Computed values

cubic yttrium indium nitride Y3InN (space group Pm-3m, cubic), +2.25% (001) biaxial strain | DFT-PBEsol | lowest q = 0 optical phonon frequency ν_opt (minus sign if imaginary): 104.2 cm-1 | ρ_ab (phonon-limited, 300 K): 25.44 uOhm cm | ρ_c (phonon-limited, 300 K): 26.00 uOhm cm | EPC constant λ: 0.208 | electronic mean free path at room temperature: 9.716 nm
rhombohedral Cd2Pb3S2Te3 (space group R3m, rhombohedral) | HLE17 | average electron effective mass: 0.91 m0
tetragonal AgGa2AsTe2 (space group I-4m2, tetragonal) | PET-OMat-S (machine-learned potential) | mean atomic volume: 29.0 Å^3/atom
cubic Ti8CN (space group Fm-3m, cubic) | OFR2 | electronic density of states near the Fermi level (within about 0.4 eV): 1.195 states/eV per atom | ΔH_mix relative to Ti4N (Pm-3m) and Ti4C (Pm-3m): -4.443 meV per atom
tetragonal cesium gold iodide Cs3AuI2 (space group I4/mmm, tetragonal) | DFT (LDA) | Debye temperature from elastic constants: 94.84 K
trigonal scandium silicide Sc2Si (space group P-3m1, trigonal) | optPBE-vdW | ΔH_f: -0.17 eV atom⁻¹
hexagonal SiGe (space group P-6m2, hexagonal) | hybrid DFT (HSE06) (remark: doubtful: it includes the strain energy of another functional's geometry) | relative energy vs. the sphalerite-type polymorph: 8.89 meV per atom
rhombohedral ZnAlAsSe (space group R3m, rhombohedral) | BEEF-vdW | B_0: 59 GPa
trigonal chromium gallium selenide CrGa2Se4 (space group P-3m1, trigonal) | DFT-PBEsol | net spin moment: 0.54 Bohr magnetons per atom
tetragonal WAl2Cu intermetallic (space group P4/mmm, tetragonal) | PET-OMat-S (machine-learned potential) | modulus of rigidity (Hill average): 32.26 GPa | polycrystalline Young's modulus (Hill): 90.31 GPa | second-order elastic constant C11: 293.5 GPa | second-order elastic constant C12: 72.98 GPa | second-order elastic constant C13: 108.5 GPa | second-order elastic constant C33: 194.5 GPa
Ta4ZrNbW2Co4 (space group Amm2) | DFT (r2SCAN) | lowest q = 0 optical phonon frequency ν_opt (minus sign if imaginary): 80.97 cm-1
Cu2SiS3 (space group Imm2) | PET-OMat-S (machine-learned potential) (remark: without LO-TO splitting) | ω_max(Γ): 534 cm-1
cubic IrPdCuGa intermetallic (space group F-43m, cubic) | rev-vdW-DF2 | electronic density of states near the Fermi level (within about 0.2 eV): 0.347 states/eV per atom | ⟨v_F⟩: 5.694 10⁵ m/s | modulus of rigidity (Hill average): 64.08 GPa | polycrystalline Young's modulus (Hill): 173.6 GPa | second-order elastic constant C11: 241.7 GPa | second-order elastic constant C12: 178.1 GPa
V4InC2As (space group P-6m2) | DFT-PBEsol (remark: without LO-TO splitting) | ω_max(Γ): 680 cm-1
trigonal gallium aluminum nitride Ga2AlN3 (space group P3m1, trigonal), uniaxial strain ∥ [0001]: +3%, transverse dimensions constant | vdW-DF3-opt1 | strain energy: 11.93 meV per atom | axial stress under uniaxial loading (tensile positive): 11.36 GPa
monoclinic barium beryllium tin oxide BaBeSnO4 (space group Cm, monoclinic) | hybrid DFT (HSE06) | ΔH_f: -2.33 eV atom⁻¹
φ-AgIn2, -3% biaxial (001) strain at constant perpendicular cell length | hybrid DFT (HSE06) | electronic density of states near the Fermi level (within about 0.2 eV): 0.320 states/eV per atom | average in-plane stress (tensile positive): -4.525 GPa
trigonal strontium tin telluride SrSn2Te3 (space group P-3m1, trigonal) | TPSS | ΔH_f: -0.79 eV atom⁻¹
tetragonal LaAgMgGa4 intermetallic (space group P4/mmm, tetragonal) | hybrid DFT (HSE06) | electronic density of states near the Fermi level (within about 0.2 eV): 0.371 states/eV per atom | modulus of rigidity (Hill average): 37.15 GPa | polycrystalline Young's modulus (Hill): 92.72 GPa | second-order elastic constant C11: 104.9 GPa | second-order elastic constant C12: 25.21 GPa | second-order elastic constant C13: 39.05 GPa
rhombohedral PtN2O2 (space group R-3m, rhombohedral) | BEEF-vdW | ΔH_f: -0.28 eV atom⁻¹
rhombohedral Be2Cd3STe4 (space group R3m, rhombohedral) | hybrid DFT (HSE06) | ΔH_f: -0.43 eV atom⁻¹
Hf2SnS2Se4 (space group P3m1), -1% uniaxial strain along [11-20] | DD-r2SCANH+SOC | calculated bandgap: 1.01 eV
tetragonal BeZnGe2N4 (space group I-4, tetragonal) | BEEF-vdW | mean atomic volume: 10.6 Å^3/atom
rhombohedral lead tin sulfide Pb4SnS5 (space group R-3m, rhombohedral) | DFT (r2SCAN) | lowest q = 0 optical phonon frequency ν_opt (minus sign if imaginary): -36.71 cm-1
rhombohedral potassium thallium oxide KTlO2 (space group R3m, rhombohedral) | PET-OMAD-S (machine-learned potential) | mean phonon thermal conductivity κ_ph at a temperature of 300 K: 4.453 W/m·K | κ_L perpendicular to c at room temperature: 5.263 W/m·K | lattice thermal conductivity κ_L along c at room temperature: 2.833 W/m·K | average lattice thermal conductivity of the isotopically pure crystal at room temperature: 4.464 W/m·K
monoclinic Li4AuI2Cl (space group P2/m, monoclinic) | MACE-MPA-0+D3(BJ) (machine-learned potential) | ΔH_f: -1.23 eV atom⁻¹
monoclinic magnesium tungsten sulfide MgWS4 (space group P2/c, monoclinic), -4.5% (100) biaxial strain | rSCAN | calculated lowest direct bandgap: 0.243 eV
orthorhombic aluminum niobium oxide AlNbO4 (space group Pnc2, orthorhombic), uniaxial [100] strain of +1.6% | HSE06+BSE | binding energy E_b of the lowest-energy direct exciton: 0.876 eV | optical gap (lowest bright exciton): 4.074 eV | n_BSE(589 nm): 2.292
rhombohedral tin silicide SnSi3 (space group R3m, rhombohedral) | GFN1-xTB (tight binding) | mean atomic volume: 24.1 Å^3/atom
rhombohedral strontium calcium tin sulfide Sr3Ca3SnS8 (space group R-3m, rhombohedral), uniaxial [11-20] strain of +3% | DFT-PBEsol (remark: doubtful) | average ε_∞: 5.072 | zero-frequency electronic refractive index (directional average): 2.252
monoclinic K2NiF2Br2 (space group C2/m, monoclinic) | hybrid DFT (HSE06) | ρ: 3.466 g/cm^3 | average nearest-neighbor distance ⟨d_NN⟩: 2.324 angstrom | lattice constant a: 12.80 angstrom | c-axis lattice parameter: 7.409 angstrom | lattice parameter β (conventional cell): 120.8 deg | ⟨d⟩ from the Ni site to its 2 NNs: 1.923 angstrom
HfTiSi2 (space group Amm2) | optB88-vdW | ΔH_f: -0.69 eV atom⁻¹